Within harmonic transition-state theory on optB88-vdW//rev-vdW-DF2, the reaction Rh(acac)(cod)* → Rh(acac)* + cod* on Rh(211) precovered with 11.2 B per nm² (1.78 nm² cell, acac: acetylacetonate, cod: 1,5-cyclooctadiene) (remark: the same calculation in rev-vdW-DF2 missed its lab check on clean surfaces' barriers; the barrier may be far too high, as the path may not begin at the reactant's lowest pose; DFT didn't follow the whole path; may be too fast, as any rise to the separated fragments isn't counted) is found to have a common logarithm of the reaction probability per molecule striking the surface from the gas at 300 °C of 0.0.
Within r2SCAN with HSE06 band edges, a substitutional iridium impurity at the aluminum site (IrAl) in ordered AlSb₀.₁₂₅As₀.₈₇₅ (F4̄3m) (ordered-alloy host, Wyckoff position 16e, coordinated by 3 As and 1 Sb (mean bond length 2.49 Å), growth limit most favourable to the defect, Δμ(Ir) = -1.58 eV, Δμ(Al) = -0.53 eV vs. the elemental phases) (remark: not checked against measurements) is found to have a midgap formation energy of 3.74 eV.
Within B3LYP-D4/C-PCM, the transition state in the aqueous cleavage of the Ge-Ge bond of GeH2(GeH3)-GeH3 (a cluster model of germanium) by HF (no further explicit waters, etchant at 1 mol/L, direct path with no adduct; at this point: Ge-F forms, Ge-Ge breaks and H transfer) is found to have a r(Ge–Ge_leaving) of 2.813 Å, an imaginary frequency (absolute value) of 564 1/cm, an incipient Ge–F bond length of 2.769 Å and a bond angle between the attacking and departing groups of 69 degrees.
Within r2SCAN, Cr on Pt's site at the coherent twin boundary on (111) in Pt (Fm-3m) (remark: this method missed its lab check) is found to have a Δγ per 1% of sites (dilute random solution estimate) of -1.3 mJ/m².
Hf₀.₅Zr₀.₅O₂ (polar orthorhombic Pca2₁) doped with Pr on 18.8% of the cation sublattice and charge-balanced by vacancies on 4.69% of O sites (zero stress, single Hf₁₃Zr₁₃Pr₆O₆₁ SQS, single domain, axis 1 ∥ long axis, axis 3 ∥ P (fluorite reference)) was studied in r2SCAN+rVV10 (remark: not checked against measurements; the polar phase is strongly distorted), where its C44 equals 69 GPa, its C55 equals 59 GPa and its C66 equals 78 GPa.
Within r2SCAN+rVV10, the band of the O-H stretch of hydrogen-bonded OH bonded to two Zn (one mode per cell) at the reacting site after the step O-H* + AlMe3 → O-AlMe2* + CH4 on amorphous InGaZnO₄ surface model (OH coverage = 6.9 nm⁻²) (cell area 1.2 nm²) (remark: such values missed their lab check in r2SCAN+rVV10; one small patch, and a learned potential made the glass; the product may have lower forms) is found to have a harmonic wavenumber of 3583 1/cm and a harmonic wavenumber ν̃ of the deuterated analogue (D instead of H) of 2609 1/cm.
Within r2SCAN ΔSCF on HSE06 geometries, an O atom (bonded to 2 Si at 1.62 Å with an angle of 125°; 2.6 Å from the defect's centre; 1.3 Å into the amorphous SiO2 from the interface) at interstitial H (charge -1; 3.8 Å into the amorphous SiO2 from the interface) in a stack of a-Al₂O₃ on a-SiO₂ (remark: atoms' shifts narrowly missed their lab check; one small model of the interface; atoms move off their sites; includes this model's interface dipole) is found to have an O 1s BE shift (reference: mean peak position inside the amorphous Al₂O₃, defect absent) of -0.43 eV.
the reaction NiCp(NO)* → Ni(cyclo[CCHCHCHCH])(NO)* + H* on Ni-terminated δ-Ni2Si(100) (axes b < a < c) precovered with 13.4 Si per nm² (surface cell area 1.05 nm²) was studied in harmonic transition-state theory on r2SCAN+rVV10//rev-vdW-DF2 (remark: the same calculation in rev-vdW-DF2 missed its lab check on clean surfaces' barriers; an adsorbed state may be short-lived; the surface itself rearranges; may be too fast, as any rise to the separated fragments isn't counted), where its log10 of the forward rate constant in s⁻¹ at 200 °C equals -5.9, its log10 of the forward rate constant in s⁻¹ at 300 °C equals -2.7 and its log10 of the forward rate constant in s⁻¹ at 400 °C equals -0.4.
The band of the rock of CH3 bonded to N (the 2nd highest in wavenumber of 4 such; one mode per cell) at the reacting site after the step SiMe3(NMe2) → SiMe3* + NMe2* on pristine Cu(110) slab (cell area 1.1 nm²) was studied in r2SCAN+rVV10 (remark: such values missed their lab check in r2SCAN+rVV10; the product may have lower forms), where its harmonic wavenumber equals 1136 1/cm and its harmonic wavenumber ν̃ of the deuterated analogue (D instead of H) equals 916 1/cm.
Within RPBE on rescaled r2SCAN geometries, the bound vacancy–helium pair in W (Pm3̄n) (lowest-energy W site, He coordinated by 14 W) (remark: not checked against measurements) is found to have an interstitial He–vacancy binding energy without zero-point correction (positive = attractive) of 3.93 eV and a He–vacancy binding energy (relative to interstitial He, positive for attraction, with r2SCAN ZPE correction) of 3.94 eV.
Within harmonic transition-state theory on rev-vdW-DF2, CH₃CH₂OH* → CH₃CH₂O* + H* on Ru(0001) at a TMM precoverage of 2.9 nm⁻² (1.02 nm² cell, tmm: trimethylenemethane) (remark: this method missed its lab check on clean surfaces' barriers) is found to have a log10 of the forward rate constant in s⁻¹ at 200 °C of 5.7, a log10 of the forward rate constant in s⁻¹ at 300 °C of 6.7, a log10 of the forward rate constant in s⁻¹ at 400 °C of 7.4, a log₁₀(k_−1/s⁻¹), reverse step, per site with θ = 1 for each reacting adsorbate, T = 300 °C of 4.2 and a log10 of the reactive sticking coefficient at 300 °C, neglecting site blocking by the layer of -6.4.
the reaction IrCl* → Ir* + Cl* on Al/Ir-terminated IrAl(110) precovered with 3.9 I per nm² (surface cell area 1.02 nm²) was studied in optB88-vdW//rev-vdW-DF2 (remark: the same calculation in rev-vdW-DF2 missed its lab check on clean surfaces' barriers), where its activation barrier relative to the adsorbed reactant equals 0.51 eV, its reverse barrier height, E_b,rev, from products at infinite separation on the surface equals 0.26 eV and its change in transition-state energy from the clean surface, with both energies relative to the gas equals 0.15 eV.
the reaction W((CH3)3CN)2(N(CH3)2)2* → W((CH3)3CN)2(CH3NCH2)(N(CH3)2)* + H* on Si-terminated tetragonal WSi2(112) was studied in r2SCAN+rVV10//rev-vdW-DF2 (remark: this method puts whole depositions too far uphill), where its ΔE_rxn (species adsorbed separately) equals -0.12 eV.
A vacant selenium site (VSe) in zincblende ZnSe (F4̄3m) (most stable geometry for each charge state) was studied in r2SCAN (remark: not checked against measurements), where its Ω_rel for q = +2 with E_F at the valence-band maximum equals 24.1 Å³, its defect relaxation volume in charge state +2 at E_F = E_CBM equals 45.2 Å³, its strain derivative of the defect formation energy, dE_f/dε, for biaxial tension in the (001) plane, q = +2, E_F at the VBM equals -81 meV/% and its formation energy strain slope, uniaxial tension ∥ [110], q = +2, E_F − E_VBM = 0 equals -41 meV/%.
Boron in an interstitial position (Bᵢ) in ZrSi₂ (Cmcm) (most stable, B replaces an Si atom and kicks it out, 3 Si around B, host Si displaced off lattice sites, μ_B from B₂H₆ decomposing to give off H₂) was studied in r2SCAN+rVV10 on rescaled r2SCAN geometries (remark: not checked against measurements), where its E_sol (no ZPE) equals 2.47 eV and its energy of dissolution (r2SCAN ZPVE included) equals 2.11 eV.
Within r2SCAN ΔSCF on r2SCAN+rVV10 geometries, an S atom (bonded to 2 H, and to Ga of the surface) of intact adsorbed H2S on clean (110) surface of GaAs (adsorption density 0.74 nm⁻²) (remark: not checked against measurements) is found to have a S 2p3/2 chemical shift referenced to the sulfur atom bonded to 2 H in the free H₂S molecule of -1.68 eV, a ΔBE_initial(S 2p3/2) vs. S bonded to 2 H in H₂S(g) of 1.48 eV and a core-hole screening part of the S 2p3/2 CLS relative to S coordinated to 2 H in an isolated H₂S molecule of -3.16 eV.
Within r2SCAN, an O atom (bonded to 1 In, 1 Ga and 2 Zn; 2.98 Å from the defect) at an O vacancy holding one H (charge +1; as H on metal; the missing O was bonded to 2 Ga and 2 Zn; nearest metals Ga at 1.8 Å, Ga at 1.9 Å, Zn at 2.5 Å, Zn at 2.7 Å and Zn at 3.3 Å) in amorphous In-Ga-Zn oxide (In:Ga:Zn = 1:1:4) (remark: not checked against measurements; a learned potential made the glass; includes a lasting rearrangement of the glass; without the cell's charged background, about 0.2 eV higher per unit of positive charge; with the core hole its sign may differ) is found to have an initial-state O 1s core-level shift (CLS) from the mean O binding energy in the defect-free film of 0.48 eV and an initial-state O 1s core-level shift (CLS) from the same atom's binding energy in the pristine structure of -0.01 eV.
Within r2SCAN+rVV10, an interfacial S-vacancy–NH complex at the a-HfO₂/1L-WS₂ interface (distance to interface 1 = 1.5 Å, in 1L-WS₂) (remark: one site in one model; one charge is only metastable; the passivant doesn't stay bonded at the defect; includes a wider rearrangement of the stack; the same calculation in HSE06 missed its lab check) is found to have an E(+2/+1) − E_v, 1L-WS₂ of -0.38 eV.
Within DD-RSH-CAM, palladium in an interstitial position (Pdᵢ) in ordered In₀.₅Al₀.₅P (P4̄m2) (remark: a lower state may be missing; less sure for a partly filled d or f shell; this method missed its lab check) is found to have a (+/0) donor level above the valence band of 0.15 eV and a (+/0) donor level below the conduction band of 2.23 eV.
A freestanding 1.83 nm thick membrane with (112) surface orientation, made of TiAl₃ (I4/mmm) (TiAl3-type structure, 8 atomic layers, 300 K, conduction along [11̄0]) was studied in RPBE on rescaled r2SCAN geometries (remark: not checked against measurements; functionals differ widely on its moments), where its width-normalized ballistic conductance equals 7.59 G₀/nm, its area-normalized ballistic conductance equals 0.317 ×10¹⁵ S/m², its ballistic conductance per unit area relative to bulk equals 0.663 and its electrical conductivity normalized to the bulk value for the same constant relaxation time equals 0.396.
Zn on Ge's site in rutile GeO2 (P42/mnm) (charge 0, spin 1, about Cs symmetry, nucleus: Zn with 6 O at 1.94 to 2.09 Å, part of the defect, 2.09 Å from the atom with the most spin) was studied in PBEsol on HSE06 geometries (remark: another electronic state than HSE06's; the isotropic part lacks core polarization), where its a_iso(⁶⁷Zn) equals -15.2 MHz and its ⁶⁷Zn anisotropic hyperfine constant b (A∥ = a + 2b) equals 5.85 MHz.
Within rev-vdW-DF2//r2SCAN+rVV10, the reaction Fe* + F* + CH4(g) → Fe(CH3)* + HF(g) at a top Fe atom (originally bonded to 5 F) on FeF3(01-12) at its fivefold site (1.33 nm² cell) (remark: not checked against measurements; its electronic state is in doubt) is found to have an energy change on ligand uptake of 1.04 eV.
Within r2SCAN+rVV10, the reaction SiH3CH3(g) + H* → SiH2CH3* + H2(g) (exchange with a surface group; the two bonds swap partners) at a surface Ge atom on Ge(001)-2x1:H (2.56 nm² surface cell) is found to have a d(Si–Ge) at the TS (bond formed) of 3.02 Å, a transition-state interatomic distance of the H–H bond made in the reaction of 0.90 Å, a d(Si–H) at the TS (bond cleaved) of 1.75 Å, a d(Ge–H) at the TS (bond cleaved) of 2.09 Å and a lower bound on ν‡ (imaginary mode, absolute value) of 816 1/cm.
Within RPBE//rev-vdW-DF2, the surface reaction CF₃C(O)O_ads → CF₂C(O)O_ads + F_ads on single-crystal Ir(100) is found to have an activation barrier relative to the adsorbed reactant of 1.63 eV.
the gas-phase reaction Mg(C5Me5)2 → Mg(C5Me5) + C5Me5 was studied in a collision-limit estimate on PBE0-D3(BJ) (remark: not checked against measurements), where its upper bound on log10(k∞/s⁻¹) at 200 °C equals -12.9, its upper bound on log10(k∞/s⁻¹) at 300 °C equals -7.0 and its upper bound on log10(k∞/s⁻¹) at 400 °C equals -2.9.
A surface Ta atom (bonded to 5 N, and to O of the adsorbate; 0.6 Å below the adsorbate-free surface's top heavy atom) beside intact adsorbed AlMe2(OiPr) on structurally distorted (100)-oriented cubic TaN with a bare surface (adsorption density 0.65 nm⁻²) was studied in RPBE ΔSCF on r2SCAN+rVV10 geometries (remark: its lab check passed, but had no case like this; the thin slab distorts; the surface is metastable, as it has a lower form; the slab is probably too thin, so it may be 0.4 eV off), where its ΔE_B(Ta 4f7/2) relative to the substrate line equals -0.06 eV.
Within HSE06, extra O atom at an interstitial site near the amorphous HfO₂/amorphous InGaZnO₄ interface (in a-InGaZnO₄ 1.1 Å from interface 1, nearest neighbours 1 Hf + 1 O + 1 Zn when q = +2, 2 In + 1 Zn when q = -2) (remark: one site in one model; the defect moves or rebonds away from this site) is found to have a total spin magnetisation in charge state +2 of 0.00 Bohr magnetons, a closest-neighbor bond length of the O atom, to another O, charge state +2 of 1.406 Å and an IAO charge on the oxygen atom (q = +2) of -0.55 e.
Within HSE06, V_O defect in amorphous In-W oxide, In/W = 14/1 (mean value over the sites) (remark: a learned potential made the glass; probably too shallow; leaves out levels buried in the valence band, so may be too shallow; some of its traps are shallow in r2SCAN, and may ionise in a larger cell) is found to have an ε_def − E_CBM (occupied Kohn-Sham level), q = 0 of -0.86 eV.
Within TASK on r2SCAN geometries, ZnO (P63mc) with As on 6.25% of the Zn sites (2.6×10²¹ cm⁻³) (periodic array of neutral dopants, at the undoped r2SCAN lattice, site symmetry m, no spin-orbit coupling) (remark: the same calculation in HSE06 missed its lab check) is found to have a calculated shift in band-gap energy when the undoped host is given as many electrons, balanced by a uniform positive background charge of -0.145 eV, an optical bandgap increase of the undoped host with as many excess electrons in a homogeneous neutralizing background of 1.833 eV, an optical effective mass of the undoped host with the same number of electrons added in a jellium background of 0.556 m_e and an unscreened ħω_p (undoped host, same electron count, jellium background) of 2.56 eV.
Within HSE06-D3(BJ)//r2SCAN+rVV10, the reaction Ta-N-H* + BCl3 → Ta-N-BCl2* + HCl (next cycle's ligand exchange; following N-H* + TaCl5 → N-TaCl4* + HCl and then N-TaCl4* + NH3 → N-TaCl3(NH2)* + HCl and then N-TaCl3(NH2)* + NH3 → N-TaCl2(NH2)2* + HCl and then N-TaCl2(NH2)2* + NH3 → N-TaCl(NH2)3* + HCl and then N-TaCl(NH2)3* + NH3 → N-Ta(NH2)4* + HCl; the grafted Ta is bonded to one NH of the surface) on (0001) surface of β-Si₃N₄ covered with NH₂ (6.0 nm⁻²) and NH (6.0 nm⁻²) (1.50 nm² supercell) (remark: not checked against measurements) is found to have an E_ads before reaction (negative = bound) of -2.23 eV, a ΔE from infinitely separated reactants to infinitely separated products of -0.66 eV, a ΔE_rxn (separated reactants → separated products, best site found) of -0.88 eV, an energy of reaction with all products still adsorbed, relative to the isolated reactants of -1.92 eV and a ΔE for desorption of the volatile product of 1.26 eV.
Within r2SCAN+rVV10, a free-standing (010) film of 6 cation layers cut from monoclinic (P21/c) ZrO2 (with 2 H2O taken up on each face per 27 Å² cell) (remark: not checked against measurements; sensitive to the arrangement of H; the k-mesh can miss a band edge) is found to have an electron affinity measured from the bulk E_C to the mean of the two surface vacuum levels of 1.92 eV.
Cu₂Lu (Imma) was studied in r2SCAN + Boltzmann transport (remark: this method missed its lab check), where its a-axis phonon-limited resistivity at 373 K equals 16.5 uOhm cm, its b-axis phonon-limited resistivity at 373 K equals 26.9 uOhm cm, its ρ_ph along the c axis at 373 K equals 33.6 uOhm cm and its direction-averaged phonon-limited resistivity at 373 K equals 23.5 uOhm cm.